Simulation summary

Calculations on Sn on Zn's site with added H near the interface of amorphous Al2O3 on ZnO(11-20) (2.3 angstroms inside the ZnO from interface 1) with r2SCAN (remark: one site in one model; not checked against measurements) yield a binding energy (positive if bound) relative to a free H atom (charge +2 before and after) of 1.38 eV, a binding energy (positive if bound) relative to a free H atom (Fermi level at the VBM of ZnO) of 3.17 eV, a binding energy (positive if bound) relative to a free H atom (Fermi level at mid-gap of ZnO) of 2.55 eV and a binding energy (positive if bound) relative to a free H atom (Fermi level at the CBM of ZnO) of 1.93 eV.
Calculations on aqueous complex formation ([Sn(NH3)(H2O)4]^2+ + NH3 = [Sn(NH3)2(H2O)2]^2+ + 2 H2O) with LC-ωPBE-D3(BJ)/SMD//B3LYP-D4 with no outer waters (remark: the same calculation in ωB97M-V/SMD missed its lab check; the method's mean absolute error on like measurements is 10.4 log units) yield a log10 of the binding constant at 25 °C of 8.0.
With ωB97M-V//ωB97X-D3(BJ), we obtain for the abstraction Ru(CH2CHCHCH2)(PhEt)(g) + Br(g) → Ru(cyclo[C(CHCH3)CHCHCHCHCH])(CH2CHCHCH2)(g) + HBr(g) (PhEt: ethylbenzene) (remark: this method missed its lab check on activation energies; the saddle lies below the separated products) an activation enthalpy at 298 K (from separated reactants, doublet path) of -3.5 kJ/mol.
With PBEsol ΔSCF on r²SCAN+rVV10 geometries, we obtain for a Ta atom (bonded to 5 N, and to O of the surface) of intact adsorbed Ta(NMe2)5 on amorphous Al2O3 with 7.2 OH per nm² (coverage 0.45 per nm²) (remark: not checked against measurements; one small patch, and a learned potential made the glass; the surface is metastable, as it has a lower form; partly dissociated, with a bond stretched by over 18%; at best metastable, as a reacted form is lower; a bond of the surface opens; less sure for a transition metal in a compound) a core-level Ta 4f7/2 binding-energy shift (relative to Ta bonded to 5 N in gaseous Ta(NMe2)5) of -0.01 eV.
With HSE06, we obtain for Ir_In in bixbyite indium(III) oxide (charge +1, spin 1/2, on the In site with 6 O at a mean 2.18 Å, about Ci symmetry, nucleus: O with 1 Ir at 2.01 Å and 3 In at 2.21 to 2.29 Å, 2.01 Å from the atom with the most spin, mean of 2 alike) a principal ¹⁷O hyperfine value (smallest in size) of 3.70 MHz, a principal ¹⁷O hyperfine value (middle in size) of 6.34 MHz, a principal ¹⁷O hyperfine value (largest in size) of -16.9 MHz and a core-polarization part of the isotropic ¹⁷O hyperfine coupling of 4.24 MHz.
Calculations on interstitial oxygen in low-density amorphous InGaZnO4 (5.53 g/cm³) (at a site where it rests at charge 0 as a peroxide ion, with O bonded to Ga at 1.86 Å, and O bonded to Zn at 2.12 Å, Zn at 2.14 Å, In at 2.22 Å) with r2SCAN (remark: a learned potential made the glass; not checked against measurements, and a related check on crystals missed; a single hole may be bound too weakly; one site in one model) yield a transition level below conduction band (0/-1) of 0.75 eV and a transition level above valence band (0/-1) of 0.75 eV.
With r²SCAN+rVV10, we obtain for the band of the torsion of CH3 bonded to N (mixed with the Hf-N stretch of N bonded to two C and Hf; one mode per cell) at the reacting site after the step N-H* + Hf(NEtMe)4 → N-Hf(NEtMe)3* + HNEtMe on α-cristobalite SiO2(101) with 4.9 NH2 per nm² (1.6 nm² cell) (remark: such values missed their lab check in r2SCAN+rVV10; one of several forms of this termination; the product may have lower forms) a harmonic wavenumber of 304 cm-1 and a harmonic wavenumber with D in place of H of 251 cm-1.
Calculations on the reaction Y-O + NH3 → Y-NH2 + H-O of one molecule with one Y-O bond in amorphous Y2Si2O7 (at one 2.39 Å bond picked for a low transition state, with the attacked Y bonded to 8 O, and the leaving O to 1 Si and 2 Y at angles of 92° and 112° to the bond) with transition-state theory on r²SCAN+rVV10 (remark: not checked against measurements; a learned potential made the glass; other bonds change too; the search is unsure in glasses with a metal; no tunnelling or back reaction) yield a log10 of the rate constant in s⁻¹ (once the molecule is beside the bond, 400 °C) of 9.9, a log10 of the rate per bond in s⁻¹ (in equilibrium with the gas at 1 bar, 400 °C) of 3.5, a log10 of the rate constant in s⁻¹ (once the molecule is beside the bond, 900 °C) of 11.1 and a log10 of the rate per bond in s⁻¹ (in equilibrium with the gas at 1 bar, 900 °C) of 4.1.